orthorhombic MgN₂Si (space group Pna2₁), ε_biax = +2.25% in the (100) plane / PET-OMAD-S (machine-learned potential) / volume 11.0 Å³ per atom
zinc telluride ZnTe (space group F4̄3m) / r2SCAN meta-GGA / density 5.609 g/cm³ / mean distance to the nearest neighbour 2.647 Å / lattice constant a 6.114 Å / mean distance from Zn to its 4 nearest neighbours 2.647 Å; vs lab value: density = 5.636 g/cm³ (300 K), a = 6.103 Å (cubic)
niobium tungsten boride NbWB (space group Cmcm) / PET-MAD-S 1.6 (machine-learned potential) / lowest optical phonon at the zone centre (negative if imaginary) 137.1 cm⁻¹
hafnium platinum sulfide Hf₂PtS₆ (space group P3̄m1), uniaxial strain ε = +1% along [112̄0] / rVV10 (remark: without LO-TO splitting) / highest zone-center phonon 321 cm⁻¹
Ca₂ClN₂ (space group C2/c) / HSE06 hybrid DFT (remark: without LO-TO splitting) / highest zone-center phonon 1330 cm⁻¹
ordered Cd₀.₄Zn₀.₆Se₀.₆Te₀.₄ (space group R3m), ε_biax = -1% in the (112̄0) plane / HISS+SOC / volume 26.9 Å³ per atom
Pt-Pd-Li-Ni compound Pt₄Pd₆LiNi (space group I4/mmm) / DFT (PBEsol) / elastic constant C13 177.7 GPa / elastic constant C33 230.7 GPa / elastic constant C44 96.04 GPa / largest spin moment on one atom 0.738 μB / Poisson's ratio (Hill average) 0.351 / longitudinal speed of sound in a polycrystal 4.492 km/s
Zr2PdN (space group R-3m) / r2SCAN meta-GGA / formation energy -1.16 eV per atom